Calculated properties

monoclinic tin monosulfide (space group P2₁/m) (under biaxial strain of +2% in the (001) plane, other dimensions fixed) was studied in optB88-vdW, where its harmonic mean of the directional hole effective masses equals 0.206 m₀. When unstrained SnS (orthorhombic, Pnma) is measured, the hole mass is 0.95 m_e (density-of-states).
Within vdW-DF-C09, monoclinic ordered In₀.₅Ga₀.₅S₀.₂₅Se₀.₇₅ (space group Pm) (-1.2% biaxial strain parallel to (001)) is found to have a harmonic mean of the directional hole effective masses of 0.318 m₀.